Simulation summary

- a-Si3N4 with 4.3 NH2/nm² and 4.3 NH/nm², reaction APTES → SiC9H23NO3* (in which the surface's N-Si bond parts; APTES = (3-aminopropyl)triethoxysilane), 1.16 nm² cell: HSE06-D3(BJ)//r2SCAN+rVV10 (remark: r2SCAN+rVV10 missed its lab check on barriers; its edge-sharing tetrahedra may be unusually reactive; one patch of a glass that a learned potential made; the slab has a lower form) transition-state energy referenced to the reactants at infinite separation 0.09 eV
- Cu (space group Fm-3m), Ag on Cu's site: r2SCAN + defect scattering theory dρ_0/dc (c → 0) 0.101 μΩ cm per at.%
- amorphous SiO2 with 4.1 OH per nm², band of the umbrella of CH3 bonded to O (mixed with the scissor of CH2 bonded to two C; 3 modes per cell) at the reacting site after the step O-H* + Si(nPr)(OMe)3 → O-Si(nPr)(OMe)2* + MeOH, 1.5 nm² cell: PBEsol (remark: such values missed their lab check in r2SCAN+rVV10; one small patch, and a learned potential made the glass; the product may have lower forms) intensity-weighted ⟨ν̃_harm⟩ 1412 cm⁻¹
- InGaZnO4 with an amorphous structure, reaction Ga-O + H2 → Ga-H + H-O of one molecule with one Ga-O bond, at one 2.11 Å bond picked as typical, with the attacked Ga bonded to 5 O, and the leaving O to 1 Zn, 2 In and 1 Ga at angles of 98°, 110° and 139° to the bond: r2SCAN+rVV10 (remark: not checked against measurements; a learned potential made the glass; the search is unsure in glasses with a metal) E(pre-reaction complex) − E(empty glass) − E(free molecule) 0.33 eV
- InAl7N8 (space group No. 8), Y-on-In substitution, an ordered alloy, with chemical potentials relative to the elements of -3.73 eV for Y and 0 eV for In: r2SCAN with HSE06 band edges + a polaron self-interaction correction (remark: not checked against measurements) defect formation energy of the +1 charge state for EF at the valence band edge 1.12 eV
- gas-phase electron-impact dissociative ionization e + SiHBr → SiH⁺ + Br + 2e: PBE0-D3(BJ)//ωB97X-D3(BJ) (remark: not checked against measurements) reaction threshold energy from thermochemistry at 0 K 11.83 eV
- non-crystalline SiBCN with 8 atom % H (represented by Si28B24N54C8H10), reaction Si-N + H2O → Si-OH + H-N of one molecule with one Si-N bond, at one 1.86 Å bond picked for a low transition state, with the attacked Si bonded to 3 N and 1 C, and the leaving N to 3 Si at angles of 107° and 119° to the bond: PBE0-D3(BJ) on r2SCAN+rVV10 geometries (remark: barely checked against measurements; the glass is a bond-switching model; this glass's gap and easiest reactions may be those of defects; probably about 0.2 eV too low, to judge by coupled cluster on molecules) ΔE‡ (relative to the separated gas molecule and glass) -0.59 eV, barrier height from the molecule's lowest-energy configuration adjacent to the bond 0.23 eV
- rocksalt-structured GaN with 6.25% of its cation sites taken by Zn and 2.08% by Mo, stress-free, one quasi-random Ga44Zn3MoN48 cell: LDA (remark: the same calculation in r2SCAN+rVV10 missed its lab check) ΔE relative to wurtzite 807.2 meV per formula unit
- glassy In2O3, O atom (bonded to 4 In; 3.26 Å from the defect) at an O vacancy holding two H (charge +2; as one H on metal and a hydroxyl; the missing O was bonded to 4 In; nearest metals In at 1.9 Å, In at 2.2 Å, In at 2.3 Å, In at 2.5 Å and In at 3.7 Å): r2SCAN (remark: not checked against measurements; a learned potential made the glass; without the cell's charged background, about 0.2 eV higher per unit of positive charge; with the core hole its sign may differ) initial-state O 1s core-level binding energy shift relative to the O average in the defect-free film 0.11 eV, initial-state O 1s core-level binding energy shift relative to the same atom in the defect-free structure 0.01 eV
- indium zinc oxide (amorphous, 1 In per 5 Zn), In atom (bonded to 6 O; 3.49 Å from the defect) at an O vacancy holding one H (charge -1; as H on metal; the missing O was bonded to 4 Zn; nearest metals Zn at 1.8 Å, Zn at 1.9 Å, Zn at 2.4 Å, Zn at 2.6 Å and Zn at 3.2 Å): LAK on r2SCAN geometries (remark: such values missed their lab check, which had only other elements; a learned potential made the glass; it may ionize in a larger cell; metals trap two of the electrons, and in HSE06 such forms are almost never as stable as charge +1) ¹¹⁵In quadrupole coupling C_Q (eQV_zz/h) -227 MHz
- m-HfO2(010) with TiN(001) top and bottom electrodes, Ti atom (bonded to 1 H at 1.71 Å and 6 N at 2.11 to 2.17 Å; bonded to the added H; 2.1 Å into the electrode from the electrode's outer plane) at interstitial H (3.1 Å into the electrode from the electrode's outer plane) in a stack: PBEsol ΔSCF on r2SCAN geometries (remark: atoms' shifts narrowly missed their lab check; one small model of the interface; the stack has a lower, rebuilt form) ΔBE (Ti 2p, same atom, with defect minus without) -0.03 eV, Ti 2p chemical shift due to initial-state effects, relative to the same atom in the defect-free system -0.07 eV, Ti 2p ΔBE, final-state part (with defect minus without, same atom) 0.04 eV
- silyl-transfer reaction ReF6 + SiH4 → Re(SiH3)F5 + HF in the gas phase: CCSD(T)//ωB97X-D3(BJ) (remark: not checked against measurements; strong spin-orbit coupling is left out) ΔH of reaction at 298 K 34.8 kJ mol⁻¹
- TiN(111), with a full layer of O in the places of the next N, and H on one O in three, full inhibitor layer of bis(dimethylamino)dimethylsilane (bound by SiMe2(NMe2)2 + H* → SiC4H12N* + C2H7N), 1.62 nm² cell, 1.8 molecules per nm²: r2SCAN+rVV10 (remark: this method missed its lab check on layers' densities and losses; sensitive to the site; some protons have moved; this layer may not form) mean ΔE_rxn per molecule -1.24 eV, re-adsorption reaction energy of the least strongly bound molecule -0.67 eV
- amorphous In-Ga-Zn oxide (In:Ga:Zn = 4:2:3), O atom (bonded to 1 In, 2 Ga and 1 Zn; 3.42 Å from the defect) at an O vacancy holding one H (charge +1; as H on metal; the missing O was bonded to 2 In and 1 Ga; nearest metals Ga at 1.6 Å, In at 2.1 Å, In at 2.9 Å, In at 3.1 Å and Ga at 3.2 Å): r2SCAN (remark: not checked against measurements; a learned potential made the glass; without the cell's charged background, about 0.2 eV higher per unit of positive charge; with the core hole its sign may differ) initial-state O 1s core-level binding energy shift relative to the O average in the defect-free film 0.11 eV, initial-state O 1s core-level binding energy shift relative to the same atom in the defect-free structure -0.04 eV
- gas-phase reaction GeH3(OtBu) → GeH3(OH) + Me2C=CH2: ωB97M-V//PBE0-D3(BJ) (remark: not checked against measurements) ΔH‡_298K for a single step 242.1 kJ mol⁻¹, single-step barrier height in Gibbs free energy at 298 K and 1 bar 237 kJ mol⁻¹, single-step barrier height in Gibbs free energy at 500 K and 1 bar 235 kJ mol⁻¹, single-step barrier height in Gibbs free energy at 700 K and 1 bar 233 kJ mol⁻¹
- amorphous In-Ga-Zn-O (In:Ga:Zn = 4:1:1), O atom (bonded to 2 In and 1 Zn; to 3 In and 1 Zn without the defect; 1.61 Å from the defect) at an O vacancy holding two H (charge +2; as one H on metal and a hydroxyl; the missing O was bonded to 2 In, 1 Ga and 1 Zn; nearest metals In at 1.6 Å, Ga at 2.4 Å, In at 2.5 Å, Zn at 2.8 Å and In at 3.7 Å): r2SCAN (remark: not checked against measurements; a learned potential made the glass; without the cell's charged background, about 0.2 eV higher per unit of positive charge; with the core hole its sign may differ) initial-state O 1s core-level binding energy shift relative to the O average in the defect-free film 0.02 eV, initial-state O 1s core-level binding energy shift relative to the same atom in the defect-free structure -0.33 eV
- HfO2, tetragonal, S.G. P42/nmc, cation sites 6.25% Y and 6.25% Ta, clamped to the polar phase's (001) plane at -2% biaxial strain, in its own lowest orientation, one quasi-random Hf28Y2Ta2O64 cell: r2SCAN+rVV10 (remark: the tetragonal cell is distorted, and is tetragonal only on average) volume/cation 33.24 Å3, σ∥ (mean in-plane stress, tensile positive) -5.4 GPa
- gas-phase ion-pair formation e⁻ + GeH3(NEt2) → GeH2(NEt2)⁺ + H⁻ + e⁻: r2SCAN-D4//ωB97X-D3(BJ) (remark: not checked against measurements) reaction threshold energy from thermochemistry at 0 K 8.88 eV
- fluorinated monoclinic HfO2(-111), with 18.3 F per nm², one impact of a neutral 5 eV Cl atom, incident along the normal, on a line that passes 1.14 Å from F 1.0 Å above the top and 1.30 Å from Hf 0.5 Å below the top, slab at 0 K, depths below the host's highest atom, negative above it: r2SCAN molecular dynamics (remark: the total energy wasn't well conserved; one trajectory, not a mean) change in potential energy ΔU at t = 1.3 fs -0.05 eV, change in potential energy ΔU at t = 13.3 fs -0.06 eV, change in potential energy ΔU at t = 25.4 fs 0.31 eV, change in potential energy ΔU at t = 36.8 fs 1.43 eV, change in potential energy ΔU at t = 39 fs 1.49 eV, change in potential energy ΔU at t = 60.8 fs 2.23 eV
- TiCpCl adsorbed on Si-terminated C54-TiSi2(111) precovered with 8.8 Si per nm², 1.36 nm² cell: rev-vdW-DF2 nearest-neighbour Ti_ads–Si_surf distance 2.72 angstrom, r_max(Ti–C), adsorbate-internal bonds 2.38 angstrom, C–C bond length in the adsorbate 1.42 angstrom, titanium–chlorine bond length in the adsorbate 2.35 angstrom
- reaction Ta((CH3)3CN)(N(CH3)2)3* → Ta((CH3)3CN)(N(CH3)2)2* + N(CH3)2* on N-terminated ε-TaN(10-11): RPBE//rev-vdW-DF2 (remark: this method puts whole depositions too far uphill) energy of reaction with all species adsorbed separately -1.86 eV
- Zn–Pd pair (neutral atoms, isolated), lowest electronic state found, relative to the separate atoms: scalar-relativistic PBE0 (remark: not checked against measurements) E_int at R = 0.3 Å 8659.0 eV, E_int at R = 0.35 Å 5807.0 eV, E_int at R = 0.4 Å 4030.4 eV, E_int at R = 0.45 Å 2904.9 eV, E_int at R = 0.5 Å 2102.0 eV, E_int at R = 0.6 Å 1096.3 eV
- one He atom on free-standing graphene with a divacancy: transition-state theory on HSE06-D3(BJ) on r2SCAN+rVV10 geometries (remark: not checked against measurements; rough, by a factor of ten or more; no tunnelling) log10 of the permeation rate per pore in s⁻¹ from the gas at 1 bar and 25 °C -44.7, log10 of the permeation rate per pore in s⁻¹ from the gas at 1 bar and 400 °C -16.1
- O(2×1)/Mo(110) with threefold-hollow adsorption at θ_O = 0.5, surface Mo atom (bonded to 10 Mo, and to O and N of the adsorbate; 1.1 Å below the adsorbate-free surface's top heavy atom; Mo-Mo 2.63 to 3.20 Å, Mo-adsorbate O 2.02 Å, Mo-adsorbate N 2.14 Å) beside intact adsorbed NO, coverage 0.89 per nm²: r2SCAN on r2SCAN+rVV10 geometries (remark: a bond of the surface opens) ground-state partial charge on Mo from Bader analysis 0.49 e, Bader atomic charge q(Mo) in the core-hole final state, hole charge counted 0.04 e
- polar orthorhombic HfO2 (space group Pca2_1) with 6.25% of the cations replaced by In and 6.25% by Nb, stress-free, one quasi-random Hf28In2Nb2O64 cell, uniform polarization reversal through the tetragonal structure: r2SCAN (remark: the same calculation in r2SCAN+rVV10 missed its lab check; the tetragonal structure is distorted; real films switch at far lower fields) forward intrinsic coercive field (maximum-slope estimate from the switching path) 16.8 MV/cm, ideal coercive field from the steepest point of the switching energy profile, backward 17.6 MV/cm
- hexafluorobutadiene adsorbed on Si(100)-(2×1), with one OH and one H on each dimer, and every OH on the same side of the row, coverage 0.85 per nm², reacted: split into C4F5 (on Si) and F (on Si), 1 C-F bond opened: rev-vdW-DF2//r2SCAN+rVV10 (remark: not checked against measurements; other products may be lower) adsorption energy of the reacted state relative to the gas-phase molecule (negative if exothermic) -2.60 eV
- amorphous Ga2O3, O atom (bonded to 3 Ga; 3.74 Å from the defect) at an O vacancy (charge +2; the missing O was bonded to 3 Ga; nearest metals Ga at 1.9 Å, Ga at 2.1 Å, Ga at 2.3 Å, Ga at 3.0 Å and Ga at 3.1 Å): HSE06 on r2SCAN geometries (remark: such values missed their lab check; a learned potential made the glass; includes a lasting rearrangement of the glass) ¹⁷O NMR quadrupolar coupling parameter C_Q 5.46 MHz
- O3≡Si• dangling bond near the SiO2/Si0.75Ge0.25(001) interface, with the Si0.75Ge0.25 pseudomorphically strained to Si, 3.6 Å into the amorphous SiO2 from interface 2: HSE06 (remark: one site in one model; one charge is only metastable; this method missed its lab check) ε_vert(-1→0) − E_VBM(Si0.75Ge0.25) 0.29 eV, ionic relaxation energy in charge state 0 after a vertical transition from charge state -1 1.31 eV, total mass-weighted displacement, 0/-1 2.1 amu^½ Å
- reaction Al(Me-amd)(CH3)* → Al(CH3)* + Me-amd* on Rh(111), Me-amd: N,N'-dimethylacetamidinate: optB88-vdW//rev-vdW-DF2 (remark: the same calculation in rev-vdW-DF2 missed its lab check) transition-state energy relative to the adsorbed reactant 0.41 eV
- Co(tmeda)Cl adsorbed on Si-terminated CoSi2(111), tmeda: tetramethylethylenediamine: r2SCAN+rVV10//rev-vdW-DF2 (remark: the same calculation in rev-vdW-DF2 missed its lab check; some starts fell apart, so it may be short-lived) formation energy relative to Co(s), CH4(g), NH3(g), HCl(g) and H2(g) 3.70 eV
- gaseous CoO(OH)2, name: dihydroxooxocobalt: ωB97M-V//ωB97X-D3(BJ) GS spin multiplicity 4
- the reaction Cu(hfac)(vtms)* → Cu(hfac)* + vtms* on Al-terminated θ-CuAl2(001) precovered with 15.9 Al per nm², 1.83 nm² cell, hfac: hexafluoroacetylacetonate, vtms: vinyltrimethylsilane, SiC5H12: harmonic transition-state theory on rev-vdW-DF2 (remark: this method missed its lab check on clean surfaces' barriers; the surface itself rearranges; a bond is so stretched that an adsorbate may be little more than its pieces; an adsorbed state may be short-lived; it may split as it lands; only an estimate, as no saddle converged; may be too fast, as any rise to the separated fragments isn't counted; further bonds break past the saddle) decadic logarithm of the forward rate coefficient in s⁻¹ at 200 °C 9.6, decadic logarithm of the forward rate coefficient in s⁻¹ at 300 °C 10.2, decadic logarithm of the forward rate coefficient in s⁻¹ at 400 °C 10.6